DFT results

r²SCAN gives NaCl-type YbAs an absorption cross section per unit volume of a small sphere in water from 400 to 700 nm of 22 μm²/μm³ and an absorption cross section per unit volume of a small sphere in water from 700 to 1350 nm of 16 μm²/μm³.
r²SCAN gives tetragonal potassium platinum neptunium oxide (K2PtNpO6) (I4/mmm) a mean Bader effective charge Q_B of K of 0.88 e, a mean Bader effective charge Q_B of Pt of 1.35 e, a mean Bader effective charge Q_B of Np of 2.87 e and a mean Bader effective charge Q_B of O of -1.00 e.